Calculated properties

Calculations on near-interface V_Al, SiO₂ on the polar faces of Al₀.₂₅Ga₀.₇₅N (1.4 Å into the Al0.25Ga0.75N from interface 2, the N face, (000-1), of Al0.25Ga0.75N against SiO2, at a site bonded to 4 N, Fermi level at the VBM of Al0.25Ga0.75N, against fcc Al) with r2SCAN meta-GGA (remark: one site in one model; the defect moves or rebonds away from this site; includes a wider rearrangement of the stack; not checked against measurements) yield an E_form(q = +3) of 6.64 eV, an E_form(q = +1) of 7.58 eV and an E_form(q = 0) of 9.04 eV.
Calculations on AlCl2 adsorbed on Al/Cu-terminated η2-CuAl(001) (axes b < c < a) with RPBE//rev-vdW-DF2 (remark: the same calculation in rev-vdW-DF2 missed its lab check) yield a formation energy referenced to solid Al and gas-phase HCl and H₂ of -2.53 eV.
Calculations on HfSiO₄/Si(001) interface with a nearby oxygen vacancy (2.7 Å into the amorphous HfSiO4 from interface 1, the upper (001) face of Si against HfSiO4, at a site bonded to 2 Hf + 1 Si, Fermi level at the VBM of Si, against O2 molecules) with HSE06 hybrid DFT (remark: one site in one model; not checked against measurements) yield an E_form(q = 0) of 6.36 eV.
Calculations on atomic H on Si-terminated PtSi(011) (b < a < c setting) with 6.3 Cl per nm² preadsorbed (simulation cell of 1.58 nm² in the surface plane) with RPBE//rev-vdW-DF2 (remark: the same calculation in rev-vdW-DF2 missed its lab check on clean surfaces; the surface itself rearranges) yield an energy of formation from H₂(g) of 0.11 eV and an adsorption energy penalty vs. the clean surface (positive = weaker binding) of 0.71 eV.
With HSE06 hybrid DFT, we obtain for a-In-Ga-O (In:Ga = 1:5) containing an Cl_i defect (mean over 3 sites with 1 In + 1 Ga around the defect's anion, Fermi level at the conduction band minimum, against ½Cl2) (remark: a learned potential made the glass; not checked against measurements) an E_form, charge state -1 of -0.71 eV.
With HSE06 hybrid DFT, we obtain for HfO₂/GaAs(110) interface with a nearby arsenic vacancy (0.9 Å into the GaAs from interface 1, the upper (110) face of GaAs against HfO2, at a site bonded to 3 Ga + 1 Hf, Fermi level at the VBM of GaAs, against grey As) (remark: one site in one model; not checked against measurements) an E_form(q = +3) of 1.98 eV and an E_form(q = +2) of 2.27 eV.
Calculations on C on Si's site near the interface of SiO2 on the polar faces of 4H-SiC (model 3) (1.6 Å into the 4H-SiC from interface 2, the C face, (000-1), of 4H-SiC against SiO2, at a site bonded to 4 C, Fermi level at the VBM of 4H-SiC, against graphite and Si) with r2SCAN meta-GGA (remark: one site in one model; includes a wider rearrangement of the stack; not checked against measurements) yield an E_form(q = -2) of 7.41 eV.
With rev-vdW-DF2, we obtain for SiF₃ adsorbed on the Si-terminated (011) surface of MnP-type RhSi (axes b < a < c) with 15.2 Si per nm² adsorbed beforehand (simulation cell of 1.58 nm² in the surface plane) (remark: this method missed its lab check on clean surfaces) a ΔE_form with HF, SiH₄ and H₂ gases as the energy reference of -4.52 eV and an adsorption energy penalty vs. the clean surface (positive = weaker binding) of 0.28 eV.
With HISS, we obtain for O interstitial near the amorphous Al₂O₃/amorphous In₃GaZn₂O₈ interface (7.3 Å into the amorphous In3GaZn2O8 from interface 2, bonded to 1 In + 1 O + 1 Zn at charge +2, bonded to 2 In + 2 Zn at charge -2, Fermi level at the VBM of amorphous In3GaZn2O8, against O2 molecules) (remark: one site in one model; not converged with the cell's size; not checked against measurements) an E_form(q = +2) of -2.52 eV.
With r2SCAN meta-GGA, we obtain for interstitial H near the interface of Si3N4 on Si(111) (0.6 Å into the amorphous Si3N4 from interface 1, bonded to 1 N at charge +1, bonded to 1 Si at charge -1, Fermi level at the VBM of Si, against H2 molecules) (remark: one site in one model; not checked against measurements) an E_form(q = -1) of 1.37 eV.
With HISS, we obtain for Ga substituting for As near the pseudomorphic Al₀.₂₅Ga₀.₇₅As/GaAs(001) interface (0.9 Å into the GaAs from interface 1, at a site bonded to 4 Ga, Fermi level at the VBM of GaAs, against α-Ga and grey As) (remark: one site in one model; not converged with the cell's size; a hybrid's energy for a metal is a doubtful reference; not checked against measurements) an E_form(q = +2) of 2.91 eV, an E_form(q = +1) of 2.71 eV, an E_form(q = 0) of 2.90 eV and an E_form(q = -1) of 3.37 eV.
With HSE06 hybrid DFT, we obtain for interstitial F in amorphous Ga-Zn oxide (Ga:Zn = 1:2) (mean over 7 sites with 3 Zn around the defect's anion, Fermi level at the conduction band minimum, against ½F2) (remark: a learned potential made the glass; not checked against measurements) an E_form, charge state -1 of -3.73 eV.
Calculations on interstitial H near the interface of ZrO2/SiO2 on Si(001) (2.7 Å into the amorphous SiO2 from interface 3, the second interface of SiO2 with ZrO2, bonded to 1 O at charge +1, bonded to 1 Si at charge -1, Fermi level at the VBM of Si, against H2 molecules) with r2SCAN meta-GGA (remark: one site in one model; not checked against measurements) yield an E_form(q = +1) of 0.21 eV.
With r2SCAN meta-GGA, we obtain for H interstitial close to the Ge(001)/GeO₂ interface (0.3 Å into the amorphous GeO2 from interface 2, bonded to 1 O at charge +1, bonded to 1 O at charge -1, Fermi level at the VBM of Ge, against H2 molecules) (remark: one site in one model; includes a wider rearrangement of the stack; the H stays a proton, with its electrons on the stack's own atoms; not checked against measurements) an E_form(q = -1) of 0.98 eV.
Calculations on interstitial O near the interface of amorphous ZrO2 on amorphous SiO2 (0.4 Å into the amorphous ZrO2 from interface 1, bonded to 1 O + 1 Zr at charge +2, bonded to 1 Si + 1 Zr at charge -2, Fermi level at the VBM of amorphous ZrO2, against O2 molecules) with HISS (remark: one site in one model; includes a wider rearrangement of the stack; not converged with the cell's size; not checked against measurements) yield an E_form(q = +2) of -1.15 eV, an E_form(q = +1) of -0.19 eV, an E_form(q = 0) of 1.52 eV, an E_form(q = -1) of 3.60 eV and an E_form(q = -2) of 5.19 eV.
Calculations on AlH(N(CH₃)₃) on the Al-terminated NiAl(100) surface with r2SCAN+rVV10//rev-vdW-DF2 (remark: the same calculation in rev-vdW-DF2 missed its lab check) yield a formation energy referenced to solid Al and gas-phase CH₄, NH₃ and H₂ of 0.88 eV.
Calculations on substitutional Si on an Al site near the amorphous Al₂O₃/amorphous InGa₃Zn₂O₈ interface (1.2 Å into the amorphous Al2O3 from interface 2, at a site bonded to 4 O, Fermi level at the VBM of amorphous InGa3Zn2O8, against Si and fcc Al) with HSE06 hybrid DFT (remark: one site in one model; a hybrid's energy for a metal is a doubtful reference; not checked against measurements) yield an E_form(q = +1) of -2.74 eV.
With DD-PBE0, we obtain for amorphous InGaZnO₄ (quenching rate = 3 K/ps) with one O atom replaced by F (O site with d(O–Zn) = 2.02, 2.10 Å and d(O–In) = 2.07, 2.12 Å in the defect-free cell, εF at CBM, μ = ½E(F₂) and ½E(O₂)) (remark: a learned potential made the glass; not checked against measurements; one site in one model; includes a lasting rearrangement of the glass) an E_form, charge state +1 of -0.73 eV.
Calculations on cyclo-C(CH₂CH₃)(O)CHCCCH adsorbed on Ir(100) with RPBE//rev-vdW-DF2 (remark: the same calculation in rev-vdW-DF2 missed its lab check) yield a ΔE_form with CH₄, H₂O and H₂ gases as the energy reference of 9.16 eV.
Calculations on Al(N(CH₃)₃) adsorbed at the Al/Ru-terminated (110) face of RuAl with RPBE//rev-vdW-DF2 (remark: the same calculation in rev-vdW-DF2 missed its lab check) yield a formation energy referenced to solid Al and gas-phase CH₄, NH₃ and H₂ of 1.85 eV.
Calculations on SiH3SiH2 adsorbed on Mo(110) precovered with 2.3 acac per nm² (1.75 nm² cell, acac: acetylacetonate) with RPBE//rev-vdW-DF2 (remark: the same calculation in rev-vdW-DF2 missed its lab check on clean surfaces; an adsorbed state may be short-lived; the layer has a lower arrangement that the search missed) yield a formation energy relative to SiH₄(g) and H₂(g) of -0.87 eV.
With HSE06 hybrid DFT, we obtain for interstitial O near the Al₂O₃/As-terminated In₀.₅Ga₀.₅As(001) interface (5.2 Å into the amorphous Al2O3 from interface 2, the lower As-terminated (001) face of In0.5Ga0.5As against Al2O3, bonded to 3 Al at charge -2, Fermi level at the VBM of In0.5Ga0.5As, against O2 molecules) (remark: one site in one model; not checked against measurements) an E_form(q = -2) of -2.60 eV.
With r2SCAN meta-GGA, we obtain for near-interface O interstitial in the o-Hf₀.₅Zr₀.₅O₂(100)/a-Al₂O₃ stack (0.6 Å into the orthorhombic Hf0.5Zr0.5O2 from interface 1, bonded to 1 Al + 1 Hf + 1 O + 1 Zr at charge +2, bonded to 1 Al + 1 Hf + 1 Zr at charge -2, Fermi level at the VBM of orthorhombic Hf0.5Zr0.5O2, against O2 molecules) (remark: one site in one model; the defect moves or rebonds away from this site; not checked against measurements) an E_form(q = +2) of 0.05 eV, an E_form(q = -1) of 2.82 eV and an E_form(q = -2) of 4.26 eV.
With r2SCAN+rVV10//rev-vdW-DF2, we obtain for PF₃-precovered Ru(0001) (2.9 PF₃ per nm²) with adsorbed CH₃CH₂O (simulation cell of 1.02 nm² in the surface plane) (remark: the same calculation in rev-vdW-DF2 missed its lab check on clean surfaces) a ΔE_form with CH₄, H₂O and H₂ gases as the energy reference of 0.68 eV and an adsorption energy penalty vs. the clean surface (positive = weaker binding) of -0.04 eV.